r2SCAN gives missing O atom near the interface of amorphous La₂O₃ with amorphous SiO₂ (depth in a-La₂O₃ = 0.5 Å, relative to interface 1) (remark: one site in one model; a metastable level in HSE06; a nearby site is lower; a lower state of another sort isn't counted; includes a wider rearrangement of the stack; a lower structure may be missing; the same calculation in HSE06 missed its lab check) a +2/+1 trap level above the valence band edge of amorphous La₂O₃ of 2.74 eV.